Simulation summary

AlGaTeSe4 [I-4]; MS-B86bl; computed VBM–CBM gap 1.80 eV
Cr2Se2ClI [Pmm2], sheet, 1 layer; evGW0@r²SCAN; computed VBM–CBM gap 2.26 eV
TiNb2Mo [Fm-3m], (110) surface, 11.3 Å film; r²SCAN; computed VBM–CBM gap 0.00 eV
KAs2 [C2/m], (010) slab, film 10.9 angstroms in thickness; HISS; computed VBM–CBM gap 0.76 eV
Li3BiO4 [Fmmm]; DFT-LDA; computed VBM–CBM gap 0.78 eV
Mn5Fe, slab cut parallel to the (010) plane, around 11 angstroms thick, outermost manganese swapped out for vanadium; GGA-PBEsol; computed VBM–CBM gap 0.00 eV
ScIn2AlN4 [I-4], (100) slab, film 12.0 angstroms in thickness; HSE; computed VBM–CBM gap 0.79 eV
ZrW4Mo5 [P4/mmm], (101) surface, 6.2 Å film; HSE; computed VBM–CBM gap 0.00 eV
Hf3MnIr2 [P4/mmm], (110) slab, film 4.6 angstroms in thickness; HSE03; computed VBM–CBM gap 0.00 eV
MnRhSb [F-43m], (110) slab, film 8.5 angstroms in thickness; WC; computed VBM–CBM gap 0.00 eV
Sr2AlO4 [I4/mmm], (001) slab, film 12.4 angstroms in thickness; HISS; computed VBM–CBM gap 0.00 eV
IrCo [P-3m1], (10-11) slab, film 4.4 angstroms in thickness; HSE; computed VBM–CBM gap 0.00 eV
CsBeF3 [P212121], (001) slab, film 19.4 angstroms in thickness; HSE; computed VBM–CBM gap 8.25 eV
ordered LaP0.2As0.8 [Immm], (010) slab, film 6.1 angstroms in thickness; HISS; computed VBM–CBM gap 0.59 eV
FrInO2 [I-42d], (110) slab, film 20.2 angstroms in thickness; HISS; computed VBM–CBM gap 3.51 eV
Sc2NiPtSe7 [Imma]; DFT-LDA; computed VBM–CBM gap 0.00 eV